compound & space group & theory & remark & formation energy [eV per atom] \\
\hline
HfTi$_{5}$Ni$_{4}$Zn$_{2}$ & I4/mmm & PET-OMat-S (machine-learned potential) & - & -0.31 \\
Zr5Mo & P4/mmm & r2SCAN+SOC & doubtful: it includes the strain energy of another functional's geometry & 0.05 \\
Pd4Cu3Sn2 & C2/m & SevenNet-l3i5 (machine-learned potential) & - & -0.35 \\
RhPtAg & P4/nmm & r2SCAN+rVV10 & doubtful: it includes the strain energy of another functional's geometry & -0.02 \\
SrPd$_{2}$In & P6$_{3}$/mmc & optB88-vdW & doubtful: it includes the strain energy of another functional's geometry & -0.69 \\
LuSc$_{3}$Ge$_{4}$ & Cm & SOGGA & - & -0.92 \\
CuAg$_{4}$Al$_{4}$ & I4/mmm & PET-OMat-S (machine-learned potential) & - & -0.04 \\
Sc$_{2}$MnFeCGe$_{2}$ & Cm & PET-OMat-S (machine-learned potential) & - & -0.56 \\